Computed values

When the band of the O-H stretch of hydrogen-bonded OH bonded to Hf and Si (one mode per cell) at the reacting site after the step Hf-O-H* + InMe3 → Hf-O-InMe2* + CH4 (earlier: HfCl4 binds at O-H and loses Cl as HCl, then H2O replaces the grafted group's Cl with OH, releasing HCl (three times)) on alpha-cristobalite SiO2 (101) surface carrying 4.9 × 10¹⁴ single silanols/cm² (in-plane cell area of 1.6 nm²) is calculated with DFT-PBEsol (remark: the product may have lower forms), the mean length of the stretching bonds is 0.996 Å.